{"formula": "V2SiSe5", "sg": "P-1", "xc": "r2SCAN+rVV10", "maximum atomic magnetic moment μ_max [μ_B]": 1.91, "saturation magnetic polarisation Js [T]": 0.00, "magnitude of the spin polarisation P at the Fermi energy [%]": 0.00}
{"formula": "rhombohedral K4CaAl2H12", "sg": "R-3m, No. 166", "xc": "HSE", "calculated band gap Eg [eV]": 4.0}
{"formula": "monoclinic Ta3AgSi", "sg": "C2, No. 5", "xc": "r²SCAN", "volume per atom [Å^3/atom]": 17}
{"formula": "tetragonal ThMn2B2 (103)", "sg": "I4/mmm, No. 139", "xc": "r²SCAN", "WF [eV]": 3.2}
{"formula": "triclinic Ni2FeF7", "sg": "P-1, No. 2", "xc": "r2SCAN+U", "maximum atomic magnetic moment μ_max [μ_B]": 4.00, "saturation magnetic polarisation Js [T]": 0.31, "energy gain of the FM state over the most stable alternative spin configuration [meV per magnetic atom]": -45}
{"formula": "orthorhombic VMo2N4", "sg": "P21212, No. 18", "xc": "r²SCAN", "calculated Eg (direct) [eV]": 0.48}
{"formula": "monoclinic In2TaO5", "sg": "Cc, No. 9", "xc": "r²SCAN", "calculated Eg (direct) [eV]": 2.49}
{"formula": "trigonal KFe3Mo2O11", "sg": "P321, No. 150", "xc": "r2SCAN+U", "mass per unit volume [g/cm³]": 3.76, "energy relative to the most stable decomposition products [meV per atom]": 129}
{"formula": "tetragonal Ag2MnSnTe4", "sg": "I-42m, No. 121", "xc": "r2SCAN+rVV10", "calculated band gap Eg [eV]": 0.3}
{"formula": "cubic ZrAuTl", "sg": "F-43m, No. 216", "xc": "SCAN", "volume per atom [Å^3/atom]": 22}
{"formula": "half-Heusler TiFeSb", "xc": "r²SCAN", "formation enthalpy [eV/atom]": -0.4}
{"formula": "trigonal ScMo2(BO3)3", "sg": "P-3c1, No. 165", "xc": "r2SCAN+U", "mass per unit volume [g/cm³]": 4.52, "energy relative to the most stable decomposition products [meV per atom]": 0}
{"formula": "triclinic Cu9Ta10F60", "sg": "P-1, No. 2", "xc": "r2SCAN+U", "modulus of rigidity [GPa]": 7, "E-modulus [GPa]": 19}
{"formula": "rhombohedral ordered Sn0.5Ge0.5", "sg": "R-3m, No. 166", "xc": "r²SCAN", "net magnetization [μB per atom]": 0.0}
{"formula": "trigonal Ni2WO6", "sg": "P-3, No. 147", "xc": "r2SCAN+U", "mass per unit volume [g/cm³]": 6.10, "energy relative to the most stable decomposition products [meV per atom]": 89}
{"formula": "monoclinic GaAl2MoTe6", "sg": "C2, No. 5", "xc": "r2SCAN+rVV10", "mass per unit volume [g/cm³]": 5.20, "energy relative to the most stable decomposition products [meV per atom]": 80, "atomisation energy per atom [eV/atom]": 3.51}
{"formula": "CaSc2O4", "sg": "Fd-3m", "case": "partner: Al(111)", "xc": "a learned potential, on a structure that it relaxed and DFT didn't", "work of adhesion to Al(111) from a machine-learning potential (structure relaxed with the potential, not with DFT) [J m-2]": 1.25, "MLIP wetting ratio with Al(111) (MLIP-relaxed structure, no DFT relaxation)": 0.59, "interface energy with Al(111) from a machine-learned potential (structure relaxed with that potential, not DFT) [J m-2]": 1.36}
{"formula": "monoclinic NaAgSn2F10·2H2O (10-1)", "sg": "C2/m, No. 12", "xc": "r²SCAN", "ionization potential (IP) [eV]": 7.1}
{"formula": "ZnGeN2", "sg": "P3m1", "xc": "r²SCAN", "net magnetization [μB per atom]": 0.0}
{"formula": "monoclinic BaHfSnTe5", "sg": "C2/m, No. 12", "xc": "r²SCAN", "mass per unit volume [g/cm³]": 5.80, "energy relative to the most stable decomposition products [meV per atom]": 132, "atomisation energy per atom [eV/atom]": 3.73}
{"formula": "rhombohedral K2ZnP", "sg": "R-3m, No. 166", "xc": "r²SCAN", "volume per atom [Å^3/atom]": 38}
{"formula": "KTiTe2", "sg": "R-3m", "xc": "r2SCAN+rVV10", "volume per atom [Å^3/atom]": 30}
{"formula": "orthorhombic Bi2RuO7", "sg": "Cmcm, No. 63", "xc": "PET-MAD, harmonic, on a structure that the potential relaxed and DFT didn't", "MLIP-predicted lowest ω_opt(Γ) (< 0 if imaginary) [cm-1]": 53, "MLIP highest zone-center phonon frequency without the non-analytical correction [cm-1]": 987, "phonon ω_min over cell-doubling q (ML potential, < 0 if imaginary) [cm-1]": 16, "frequency of the most unstable phonon mode with a machine-learned interatomic potential (negative, or 0 if all modes are stable) [cm-1]": 0, "maximum phonon frequency (machine-learning potential) [cm-1]": 987, "first moment of the normalised phonon DOS from a machine-learned potential [cm-1]": 321}
{"formula": "orthorhombic AlTiSe3", "sg": "Cmc21, No. 36", "xc": "HSE06+D3", "calculated band gap Eg [eV]": 1.0}